PBEsol predicts that the neutral point defect C_i in Ba2Au3Si (space group Pmm2) (24-atom cell) has a near-Fermi-level density of states (DOS, window half-width ≈ 0.4 eV) of 0.485 states/eV per atom.
HSE06 gives the neutral point defect V_Zn (5-fold site) in Sr3YZn4 (space group P4/mmm) (32-atom cell) a near-Fermi-level density of states (DOS, window half-width ≈ 0.4 eV) of 0.611 states/eV per atom.
r2SCAN predicts that Mg6YTi (space group P4/mmm) has a near-Fermi-level density of states (DOS, window half-width ≈ 0.4 eV) of 0.623 states/eV per atom, a spin polarization P close to the Fermi level of -2.15 % and a max. atomic spin moment ms of 1.724 Bohr magnetons.
optPBE-vdW gives Ti3Ru8Al5 (space group I4mm) a near-Fermi-level density of states (DOS, window half-width ≈ 0.4 eV) of 0.685 states/eV per atom.